| compound | symmetry | system | functional | remark | result |
|---|---|---|---|---|---|
| rhombohedral BaAl2GeO6 | R-3 | - | SevenNet-l3i5 (machine-learned potential) | - | wavenumber of the lowest-lying optical phonon at the Brillouin zone centre (negative if imaginary) 66.64 cm⁻¹ |
| C11H7N | P21 | +2.25% biaxial strain in the (001) plane, other dimensions held | r²SCAN+D4 | - | electron band mass 3.58 m_e |
| tetragonal AlMnPd6 | P4/mmm | - | PBEsol | - | DOS near EF (about ±0.2 eV) 0.850 states/eV per atom; spin polarization around the Fermi energy 2.28 %; arithmetic mean of the Voigt and Reuss shear moduli 62.23 GPa; Young's modulus E in the Hill approximation 168.1 GPa; C11 299.9 GPa; C12 101.8 GPa |
| orthorhombic Fe5PtPdNi3 | Amm2 | - | EAM (force field) | - | volume per atom 11.9 Å3/atom |
| BeS | P-3m1 | - | GLLB-SC | - | electron band mass 0.54 m_e |
| rhombohedral In5AsAlP7 | R3m | - | SG4 | doubtful: it includes the strain energy of another functional's geometry | formation enthalpy -0.10 eV/atom |
| rhombohedral Bi8Te3 | R-3m | -1.5% biaxial strain in the (0001) plane, other dimensions held | PBEsol | - | strain energy Es 5.074 meV/atom; mean biaxial stress (tension positive) -1.631 GPa |
| Al4S2Se3Te | Pm | - | PBEsol+D3(BJ)+SOC | doubtful: the gap is so narrow that the bands may be crossed or inverted | calculated E_gap 0.04 eV |
| rhombohedral PbSb2S4 | R-3m | - | r²SCAN+rVV10 | - | formation enthalpy -0.41 eV/atom |
| triclinic Li2MgI4 | P-1 | - | PBEsol | - | formation enthalpy -1.32 eV/atom |
| Na2MgGeS4 | I-42m | - | PBEsol | - | bulk modulus 35 GPa |
| monoclinic Ag4C4N4Te3S | Pm | +1.5% biaxial strain in the (001) plane | PBEsol | - | threshold energy for strong absorption (10 per micrometer) 2.644 eV; 589 nm reflectivity 19.86 %; RI at 589 nm 2.596; RI at 193 nm 1.695; imaginary refractive index (193 nm) 1.059 |